DFT results

We ran HSE06 hybrid DFT on Y4As2PSb (Cmmm) and found that its density of states within about 0.4 eV of the Fermi level is 0.078 states/eV per atom. When a neutral Mg interstitial in Ba2Mg3Al (R-3m) (24-atom cell) is calculated with MS1, the density of states within about 0.4 eV of the Fermi level is 0.663 states/eV per atom.